First-principles data

Crystal, Symmetry, Theory, Result
CdZr2, "I4/mmm, tetragonal", r2SCAN, "hyperbolic bandwidth 0.00 eV; chroma C* 4; perceptual lightness L* 79; a* (+ red, − green) 3; colour coordinate b* -2; smallest principal value of ħω_p 3.89 eV"
BiNOU2, "I-4m2, tetragonal", r2SCAN, "hyperbolic bandwidth 0.00 eV; chroma C* 1; perceptual lightness L* 68.9; a* (+ red, − green) 1; colour coordinate b* 0.0; smallest principal value of ħω_p 0.58 eV"
Li2Cu7Zn3, Fmmm, r2SCAN, "hyperbolic bandwidth 0.00 eV; chroma C* 21; perceptual lightness L* 92; a* (+ red, − green) -1; colour coordinate b* 21; smallest principal value of ħω_p 7.46 eV"
C4Ti3V, "Cmmm, orthorhombic", r2SCAN, "hyperbolic bandwidth 0.00 eV; chroma C* 2; perceptual lightness L* 76; a* (+ red, − green) 0.00; colour coordinate b* -2; smallest principal value of ħω_p 4.51 eV"
AlMn3V2, "P-3m1, trigonal", r2SCAN, "hyperbolic bandwidth 0.00 eV; chroma C* 2; perceptual lightness L* 77; a* (+ red, − green) -1; colour coordinate b* 2; smallest principal value of ħω_p 3.91 eV"
B4Ca3N3Ni4, "I4/mmm, tetragonal", r2SCAN, "hyperbolic bandwidth 0.20 eV; chroma C* 7; perceptual lightness L* 74; a* (+ red, − green) -2; colour coordinate b* 7; smallest principal value of ħω_p 1.51 eV"
GeHg2Sb4Si, "I-4, tetragonal", r2SCAN, "hyperbolic bandwidth 0.00 eV; chroma C* 4; perceptual lightness L* 73; a* (+ red, − green) -2; colour coordinate b* -3; solar absorptance αs (flat surface) 53 %"
AlFe8, "I4/mmm, tetragonal", r2SCAN, "hyperbolic bandwidth 0.00 eV; chroma C* 5; perceptual lightness L* 79; a* (+ red, − green) -2; colour coordinate b* 4; smallest principal value of ħω_p 5.22 eV"